(1-13) Nb3S5 surface (space group P1, No. 1), terminated by 2 S (out of 5 S), with NbS5 beneath; r2SCAN; work function: 4.11 eV
LaRhSn (space group P-62m), (11-20) surface, ending in 2 Sn over 3 Rh; r2SCAN; work function: 3.98 eV
La3ZrSb5 (space group P63/mcm), (11-20) surface, ending in Sb over 2 La; r2SCAN+rVV10; work function: 3.51 eV
Ta5Se8 (space group C2/m), (11-1) surface, ending in Se over Se and TaSe2; r2SCAN; work function: 4.46 eV